DFT results

We ran AM05 on rhombohedral InSnSb2 (space group R-3m) and found that its ⟨v_F⟩ is 9.755 10⁵ m/s.
When hexagonal Y3Cu2PdIn3 (space group P-62m) is calculated with LDA, the formation enthalpy is -0.63 eV atom⁻¹.
We ran AM05+U+SOC on hexagonal Sc2AuZnSi2 (space group P-6m2) (at the lattice parameters of La2AuZnSi2) and found that its N(E) within ~0.2 eV of E_F is 0.720 states/eV per atom.
When rhombohedral ordered ZnS0.4Se0.2Te0.4 (space group R3m) (+1.5% uniaxial deformation along [1-100], cell otherwise fixed) is calculated with PBEsol, the E(ε) − E(0) is 1.584 meV per atom and the σ (uniaxial, tension positive) is 1.444 GPa.